metathesis reaction GaF₃ + SiH(CH₃)₃ → GaHF₂ + SiF(CH₃)₃ in the gas phase
functional: transition-state theory with Eckart tunneling on ωB97M-V//ωB97X-D3(BJ)
remark: not checked against measurements; overstated, as the saddle lies below the reactants
log10 of the rate constant in cm³ molecule⁻¹ s⁻¹ (100 °C, high-pressure limit): -11.7
log10 of the rate constant in cm³ molecule⁻¹ s⁻¹ (200 °C, high-pressure limit): -12.3
log10 of the rate constant in cm³ molecule⁻¹ s⁻¹ (300 °C, high-pressure limit): -12.6
log10 of the rate constant in cm³ molecule⁻¹ s⁻¹ (400 °C, high-pressure limit): -12.9

a-InGaZnO₄ (cooling rate 3 K/ps), Zn atom (bonded to 4 O; to 5 O without the defect; 3.30 Å from the defect) at interstitial H (charge +1; as a hydroxyl; nearest metals Ga at 2.3 Å, Ga at 2.6 Å, In at 2.8 Å, Zn at 2.9 Å and In at 3.0 Å)
functional: DFT (r2SCAN)
remark: not checked against measurements; a learned potential made the glass; includes a lasting rearrangement of the glass; without the cell's charged background, about 0.2 eV higher per unit of positive charge; with the core hole its sign may differ
initial-state Zn 1s binding-energy shift (relative to its element's mean in the defect-free film): -0.24 eV
initial-state Zn 1s binding-energy shift (relative to the same atom without the defect): -0.23 eV

HfN in Fm-3m, Cr migration by the vacancy mechanism, on Hf's site, paired with a vacancy of Hf
functional: RPBE on r²SCAN geometries
remark: not checked against measurements
solute-vacancy binding energy (positive if they attract): 0.19 eV

amorphous ternary oxide containing gallium and zinc in a mole ratio of 1 to 2, O atom (bonded to 4 Zn; 2.47 Å from the defect) at an O vacancy (charge +2; the missing O was bonded to 1 Ga and 2 Zn; nearest metals Zn at 2.0 Å, Ga at 2.0 Å, Zn at 2.2 Å, Ga at 3.2 Å and Zn at 3.2 Å)
functional: DFT (r2SCAN)
remark: such values missed their lab check; a learned potential made the glass; includes a lasting rearrangement of the glass
quadrupole coupling C_Q of ¹⁷O: 4.43 MHz
field-gradient asymmetry η: 0.17

β-Si₃N₄, H–Ti complex (Hᵢ–Ti_{Si}), most favourable atomic arrangement for each defect charge
functional: DFT (r2SCAN)
remark: not checked against measurements
transition level above valence band (0/-1): 2.09 eV
pressure coefficient of the transition level's height above the valence band (0/-1): -3 meV/GPa
pressure coefficient of the transition level's depth below the conduction band (0/-1): 17 meV/GPa

C in Fd3̄m, S–Al complex (S_{C}–Al_{C}), charge 0, spin 1/2, about Cs symmetry, nucleus: C with 4 C at 1.48 to 1.55 Å, 2.64 Å from the atom with the most spin, mean of 2 alike
functional: hybrid DFT (HSE06)
isotropic ¹³C hyperfine coupling a: 9.26 MHz
axial ¹³C hyperfine coupling b (A∥ = a + 2b): 2.89 MHz
net spin on the atom (in its Voronoi cell): 0.024 electrons
net s spin on the atom (in its PAW sphere): 0.001 electrons
net p spin on the atom (in its PAW sphere): 0.005 electrons

amorphous LaAlO3, reaction Al-O + H2O → Al-OH + H-O of one molecule with one Al-O bond, at one 1.78 Å bond picked as typical, with the attacked Al bonded to 4 O, and the leaving O to 2 Al and 1 La at angles of 114° and 122° to the bond, with the molecule beside it, before it reacts
functional: r²SCAN+rVV10
remark: a learned potential made the glass; other bonds change too
Bader charge of the attacked Al: 2.47 e
Bader charge of the leaving O: -1.62 e
Bader charge of the molecule's O: -1.34 e
Bader charge of the transferred H: 0.64 e

amorphous ternary oxide containing indium and zinc in a mole ratio of 5 to 1, O atom (bonded to 3 In and 1 Zn; 2.97 Å from the defect) at an O vacancy (charge +2; the missing O was bonded to 4 In; nearest metals In at 1.8 Å, In at 2.4 Å, In at 2.9 Å, In at 3.0 Å and Zn at 3.2 Å)
functional: DFT (r2SCAN)
remark: not checked against measurements; a learned potential made the glass; without the cell's charged background, about 0.2 eV higher per unit of positive charge; with the core hole its sign may differ
initial-state O 1s binding-energy shift (relative to its element's mean in the defect-free film): 0.04 eV
initial-state O 1s binding-energy shift (relative to the same atom without the defect): 0.15 eV

Si vacancy with added H near the interface of HfO2/SiO2 on Si0.75Ge0.25(001) strained to Si, 3.1 Å deep in Si₀.₇₅Ge₀.₂₅, from interface 1 at its top (001) face bordering SiO₂
functional: hybrid DFT (HSE06)
remark: one site in one model; the defect moves or rebonds away from this site; not checked against measurements
binding energy (positive if bound) relative to a free H atom (charge -2 before and after): 2.35 eV
binding energy (positive if bound) relative to a free H atom (Fermi level at mid-gap of Si0.75Ge0.25): 3.08 eV
binding energy (positive if bound) relative to a free H atom (Fermi level at the CBM of Si0.75Ge0.25): 2.62 eV

AlAs (space group F-43m) doped with 3.4×10²⁰ cm⁻³ Te occupying 1.56% of the As sublattice, non-SOC calculation, ordered array of neutral impurities, host at its undoped r2SCAN lattice constants
functional: TASK on r²SCAN geometries
remark: not checked against measurements
band velocity relative to the undoped band's (corrected for the array's band folding, at the Fermi surface): 1.01
spectral weight kept by the unfolded band (at the Fermi surface): 96 %
share of the band on Te (at the Fermi surface): 2.0 %
share of the band on the replaced atom before doping (at the Fermi surface): 0.7 %

amorphous In-Ga oxide (In:Ga = 3:1), O atom (bonded to 3 In and 1 Ga; 3.88 Å from the defect) at an O vacancy (charge +2; the missing O was bonded to 3 In and 1 Ga; nearest metals In at 2.0 Å, In at 2.0 Å, Ga at 2.2 Å, In at 2.6 Å and Ga at 3.7 Å)
functional: LAK on r²SCAN geometries
remark: such values missed their lab check; a learned potential made the glass
quadrupole coupling C_Q of ¹⁷O: -1.54 MHz

N at the Σ5(001) twist GB in fcc Ir, interstitial solute, 2.71×10¹⁴ atoms/cm²
functional: LAK + Landauer transport
remark: the same calculation in r2SCAN missed its lab check on pure metals' clean boundaries; may not be converged
specific resistance added to the clean boundary's: -0.030 fΩ m²
specific resistance: 0.593 fΩ m²
mean electron reflection probability: 54.2 %
Landauer conductance per area: 0.9129 ×10¹⁵ S/m²

SiC in F4̄3m, tensile loading in the [211] direction, uniaxial stress state
functional: DFT (r2SCAN)
transverse strain (along [01-1], at 1% tensile strain): -0.2 %
transverse strain (along [01-1], at 2.5% tensile strain): -0.4 %
transverse strain (along [01-1], at 5% tensile strain): -0.8 %
transverse strain (along [01-1], at 7.5% tensile strain): -1.0 %
transverse strain (along [01-1], at 10% tensile strain): -1.2 %
transverse strain (along [01-1], at 12.5% tensile strain): -1.3 %

Ta(NMe2)5 adsorbed on hydroxylated wurtzite ZnO(10-10), with 3.0 terminal OH, 3.0 bridging OH and 3.0 H2O per nm², intact molecule, surface coverage 0.75 nm^-2
functional: r²SCAN+rVV10
remark: not checked against measurements; the gap nearly closes, so it's sensitive to the cell and method; at best metastable, as a reacted form is lower in r2SCAN+rVV10
adsorption energy (negative if bound): -1.10 eV

Ti₂CN in I4₁/amd, In hopping between interstitial positions, chemically ordered alloy
functional: RPBE on r²SCAN geometries
remark: not checked against measurements
migration barrier (along [100]): 1.99 eV
migration barrier (within the (001) plane): 2.15 eV
migration barrier (in all three dimensions): 2.39 eV
solution energy at the highest saddle (against bulk In): 14.05 eV
energy of the true interstitial above the lowest form, where it takes a host atom's site: 1.43 eV
migration barrier as a true interstitial, never resting on a host atom's site: 0.56 eV

hexagonal La₂O₃ in P3̄m1, Cu-on-La substitution (Cu_{La}), spin-polarized, total moment 1 μB at charge state +1 and 0 μB at charge state 0
functional: hybrid DFT (HSE06)
remark: it has rearranged away from the named sites; the same atoms are lower as another defect; such values missed their lab check
effective phonon energy (charge +1, along the +1/0 configuration coordinate): 21 meV
relaxation energy (charge 0, from the geometry of charge +1): 1.16 eV
Huang Rhys factor (charge 0, from the geometry of charge +1): 41
effective phonon energy (charge 0, along the +1/0 configuration coordinate): 24 meV
emission width at 0 K (electron capture at charge +1): 0.47 eV